DFT results

According to LDA, Ba4HfZr3O12 (space group Im-3m, cubic) has an effective mass of electrons of 0.46 m0.

At the rev-vdW-DF2 level, W2S3Te (space group Pmn2_1, orthorhombic) shows an effective mass of electrons of 0.44 m0.

At the PBE level, LuNbO4 (space group P-4m2) (remark: doubtful) shows an effective mass of electrons of 0.61 m0.

At the PBEsol level, HfZrSnGeO8 (space group I-4, tetragonal) shows an effective mass of electrons of 0.53 m0.

At the rev-vdW-DF2 level, ZnSn2GeO4 (space group Cm, monoclinic) shows an effective mass of electrons of 0.90 m0.

At the PBE level, LaYAl2O6 (space group R32, rhombohedral) shows an effective mass of electrons of 1.30 m0.

According to r2SCAN, Cd5S4Se (space group Cm, monoclinic) has an effective mass of electrons of 0.14 m0.

According to MS2, AlNbO4 (space group P-4m2, tetragonal) (at 10 GPa) (remark: doubtful) has an effective mass of electrons of 0.72 m0.

In experiments on SiO2 (amorphous), the electron mass is 0.5 m_e (film, tunnelling effective mass, thermally grown thin oxide, Fowler-Nordheim tunnelling). At the PBEsol level, SiO2 (space group C2/c) (-1.5% biaxial strain in the (001) plane) shows an effective mass of electrons of 0.82 m0.

At the GLLB-SC level, ScGa2AlSe6 (space group Cm, monoclinic) (at 3 GPa) shows an effective mass of electrons of 0.36 m0.

According to GLLB-SC, matlockite PbFCl has an effective mass of electrons of 0.49 m0.

According to PBEsol, TiSiO4 (space group Cmmm, orthorhombic) has an effective mass of electrons of 0.83 m0.

According to PBEsol, HfGeSi2O8 (space group Pm, monoclinic) (+3% biaxial strain in the (010) plane) has an effective mass of electrons of 0.54 m0.

At the PBEsol level, GeSiO4 (space group P321, trigonal) shows an effective mass of electrons of 0.57 m0.

At the PBEsol level, Cu2CdSiSe4 (space group I-4, tetragonal) (+0.5% uniaxial strain along [001]) shows an effective mass of electrons of 0.06 m0.

According to PBE, Si2P2O (space group Cmc21) (+1% biaxial strain in the (001) plane) has an effective mass of electrons of 0.47 m0.